tetragonal Eu2Ti2O5 [P4/mmm] was studied in r²SCAN, where its density of electronic states g(E) within roughly 0.4 eV on either side of the Fermi level equals 1.265 states/eV per atom, its DOS spin polarization near E_F equals 81.61 % and its largest local magnetic moment (spin contribution) equals 6.822 μ_B.